With HSE06, we obtain for the zinc-vacancy pair (Zn_Ga–Va_As) in AsGa (net spin 1 μB at charge +1 and 0 μB at charge 0, in a metastable form at charge 0) (remark: one charge is never the lowest (negative U); such energies were too low in their lab check) a vertical emission energy if radiative (electron capture at charge +1) of 0.52 eV and a vertical photoionization energy (hole release from charge +1) of 0.82 eV.

With RPBE on rescaled rev-vdW-DF2 geometries, we obtain for an interstitial fluorine impurity just beneath the (100) face of rhodium (1.7 F atoms/nm², most stable site 2.15 to 4.3 Å deep) (remark: the same calculation in rev-vdW-DF2 missed its lab check on pure metals) an absorption energy (F taken from gaseous HF minus ½ H2, negative if exothermic) of 5.33 eV and an energy relative to F on the surface of 5.28 eV.